Computed values

Calculations on B₂CaRu₂ [I4/mmm] with r2SCAN yield an ε2 at 0.5 eV excluding the intraband (Drude) term of 28, an ε2 at 0.75 eV excluding the intraband (Drude) term of 15, an ε2 at 1 eV excluding the intraband (Drude) term of 9.9, an ε2 at 1.25 eV excluding the intraband (Drude) term of 8.4, an ε2 at 1.5 eV excluding the intraband (Drude) term of 7.6 and an ε2 at 2 eV excluding the intraband (Drude) term of 9.8.
With r2SCAN, we obtain for Ca₂Ir₃P₄Rh [P4̄m2] an ε2 at 3 eV excluding the intraband (Drude) term of 9.3 and an ε2 at 5 eV excluding the intraband (Drude) term of 7.1.
Calculations on Ag₁₅Mg₂Sr₂ [R3̄m] with r2SCAN yield an ε2 at 3 eV excluding the intraband (Drude) term of 1.4 and an ε2 at 5 eV excluding the intraband (Drude) term of 3.8.
With r2SCAN+rVV10, we obtain for Bi₂Se [P3̄m1] an ε2 at 3 eV excluding the intraband (Drude) term of 18 and an ε2 at 5 eV excluding the intraband (Drude) term of 3.7.